Relaxed structures from a DFT study of SiH4 adsorbed on Si-terminated CoSi2(111) precovered with 2.7 (Cp) per nm²

They can include metastable forms and reference structures, such as a clean host or a free molecule. Learned potentials proposed many of the starting structures, and made any amorphous part.

A slab (C20Co48H20Si96), relaxed in rev-vdW-DF2 with the first 72 atoms held:
184
Lattice="13.1029 0 0 -6.5515 11.3475 0 0 0 32.5" pbc="T T F"
Si 4.368 0 6
Si 10.919 0 6
Si 1.092 1.891 6
Si 7.643 1.891 6
Si -2.184 3.783 6
Si 4.368 3.783 6
Si 1.092 5.674 6
Si 7.643 5.674 6
Si -2.184 7.565 6
Si 4.368 7.565 6
Si -5.46 9.456 6
Si 1.092 9.456 6
Co 2.184 0 6.772
Co 8.735 0 6.772
Co -1.092 1.891 6.772
Co 5.46 1.891 6.772
Co 2.184 3.783 6.772
Co 8.735 3.783 6.772
Co -1.092 5.674 6.772
Co 5.459 5.674 6.772
Co -4.368 7.565 6.772
Co 2.184 7.565 6.772
Co -1.092 9.456 6.772
Co 5.459 9.456 6.772
Si 0 0 7.544
Si 6.551 0 7.544
Si 3.276 1.891 7.544
Si 9.827 1.891 7.544
Si 0 3.783 7.544
Si 6.551 3.783 7.544
Si -3.276 5.674 7.544
Si 3.276 5.674 7.544
Si 0 7.565 7.544
Si 6.551 7.565 7.544
Si -3.276 9.456 7.544
Si 3.276 9.456 7.544
Si 2.184 0 9.088
Si 8.735 0 9.088
Si -1.092 1.891 9.088
Si 5.46 1.891 9.088
Si 2.184 3.783 9.088
Si 8.735 3.783 9.088
Si -1.092 5.674 9.088
Si 5.459 5.674 9.088
Si -4.368 7.565 9.088
Si 2.184 7.565 9.088
Si -1.092 9.456 9.088
Si 5.459 9.456 9.088
Co 0 0 9.861
Co 6.551 0 9.861
Co 3.276 1.891 9.861
Co 9.827 1.891 9.861
Co 0 3.783 9.861
Co 6.551 3.783 9.861
Co -3.276 5.674 9.861
Co 3.276 5.674 9.861
Co 0 7.565 9.861
Co 6.551 7.565 9.861
Co -3.276 9.456 9.861
Co 3.276 9.456 9.861
Si 4.368 0 10.633
Si 10.919 0 10.633
Si 1.092 1.891 10.633
Si 7.643 1.891 10.633
Si -2.184 3.783 10.633
Si 4.368 3.783 10.633
Si 1.092 5.674 10.633
Si 7.643 5.674 10.633
Si -2.184 7.565 10.633
Si 4.368 7.565 10.633
Si -5.46 9.456 10.633
Si 1.092 9.456 10.633
Si 3.28 1.896 12.171
Si 9.805 1.909 12.168
Si 0.006 3.808 12.169
Si 6.576 3.81 12.182
Si -3.267 5.674 12.175
Si 3.284 5.669 12.175
Si -0.022 7.562 12.184
Si 6.534 7.578 12.172
Si -3.269 9.486 12.18
Si 3.274 9.455 12.171
Si -6.536 11.328 12.174
Si 0.011 11.342 12.178
Co 10.92 0.012 12.898
Co 1.09 1.889 12.902
Co -2.182 3.79 12.936
Co 4.393 3.766 12.947
Co -2.22 7.575 12.942
Co 4.388 0.037 12.966
Co 7.615 1.906 12.997
Co 1.105 5.704 12.993
Co 7.67 5.716 12.951
Co 4.342 7.57 12.978
Co -5.443 9.44 12.992
Co 1.099 9.431 12.955
Si 8.737 0 13.637
Si -1.091 1.9 13.649
Si 2.189 3.78 13.632
Si 2.192 0.013 13.684
Si 8.743 3.801 13.688
Si -1.095 5.681 13.687
Si 5.471 5.68 13.656
Si -1.096 9.461 13.679
Si 5.449 9.467 13.66
Si 5.461 1.898 13.808
Si -4.366 7.569 13.799
Si 2.187 7.57 13.805
Si 10.908 0.052 15.17
Si 1.068 1.907 15.176
Si -2.147 3.729 15.245
Si -2.229 7.565 15.24
Si 4.409 0.046 15.275
Si 7.569 1.893 15.338
Si 4.398 3.754 15.252
Si 1.139 5.738 15.335
Si 7.669 5.735 15.264
Si 4.312 7.564 15.296
Si 1.1 9.423 15.26
Si 7.667 9.38 15.309
Co 8.715 0.014 15.898
Co 2.189 3.795 15.892
Co 5.466 5.675 15.917
Co 5.457 9.493 15.929
Co -1.064 1.856 15.982
Co 8.726 3.788 15.963
Co -1.072 5.692 15.97
Co -1.102 9.453 15.965
Co -4.37 11.331 15.973
Co 5.413 1.892 16.331
Co 8.751 7.53 16.341
Co 2.204 7.612 16.329
Si 3.125 1.909 16.561
Si 6.571 3.858 16.611
Si -3.187 5.554 16.601
Si -0.069 7.589 16.645
Si -3.235 9.497 16.621
Si 3.335 9.611 16.559
Si -6.541 11.345 16.576
Si 9.784 1.89 16.706
Si 0.035 3.824 16.702
Si 3.343 5.585 16.733
Si 6.432 7.569 16.719
Si 0.048 11.251 16.749
C -0.873 1.512 18.055
C 5.253 1.144 18.311
C 8.175 7.099 18.31
C 2.946 7.381 18.302
C 10.738 1.629 18.434
C -0.226 2.864 18.427
H 4.232 0.797 18.491
C 5.674 2.513 18.508
C 1.548 7.693 18.503
H 3.749 8.1 18.488
C -3.988 8.196 18.494
H 8.424 6.066 18.568
C 6.399 0.255 18.694
H -0.407 0.713 18.673
H 4.954 3.311 18.708
C 3.152 5.944 18.678
C 6.804 7.61 18.659
H 1.218 8.714 18.716
H -2.944 7.995 18.757
H 10.324 0.705 18.863
H 0.783 2.758 18.853
C 6.993 2.459 19.142
C 0.945 6.52 19.142
C -4.752 9.298 19.096
C 7.405 1.164 19.247
C 1.866 5.519 19.239
H 4.076 5.663 19.198
H 6.123 6.943 19.202
C 7.034 8.963 19.182
H -0.371 10.662 19.214
C 10.691 2.834 19.294
C -1.241 3.511 19.29
H 7.565 3.34 19.433
H -0.101 6.46 19.438
H -4.324 10.264 19.366
H 6.234 9.617 19.532
H 8.363 0.832 19.644
H 1.681 4.521 19.633
H 9.786 3.168 19.803
H -1.075 4.464 19.793
